Calculated properties

## Ta2CoAl3 [P63/mmc], (10-10) facet, 4.4 Å thick
DFT-PBEsol results
total magnetic moment per atom: 0.1 μB per atom

## BaLa2ZnS5 [I4/mcm], hafnium-on-lanthanum substitution (Hf(La)), 1 in every 8 substituted
revM06 results
calculated widest gap in the density of states around EF: 1.709 eV
net magnetic moment of the simulation cell (spin only): 1 μ_B
maximum atom-resolved spin moment: 0.442 μ_B